First-principles data

Compound, System, Method, Remark, ⁶⁷Zn NQCC (C_Q) [MHz], EFG tensor asymmetry
amorphous InGaZnO₄ with a low mass density of 5.24 g cm⁻³, "Zn atom (with a share of the trapped electrons; neighbours O at 1.95, 1.99 and 2.03 Å; nearest metal Ga at 2.47 Å; 1.5 Å from the defect) at an O vacancy holding one H (charge -1; as H on metal; the missing O was bonded to 2 Ga and 1 Zn; nearest metals Zn at 1.5 Å, Ga at 1.7 Å, Ga at 2.1 Å, In at 3.3 Å and In at 3.8 Å)", r2SCAN, "such values missed their lab check; a learned potential made the glass; metals trap two of the electrons, and in HSE06 such forms are almost never as stable as charge +1", 9.0, 0.58